First-principles data

Q: What does MACE-MPA-0+D3(BJ) (machine-learned potential) give for the (110) facet of RbBaHgBi (F-43m) (film thickness 8.9 Å)?
A: The surface formation energy is 0.42 J m⁻².

Q: What does r2SCAN+SOC give for the (100) facet of In4GaAs4Sb (I-4m2) (film thickness 6.5 Å) (remark: doubtful: it includes the strain energy of another functional's geometry)?
A: The surface formation energy is 0.57 J m⁻².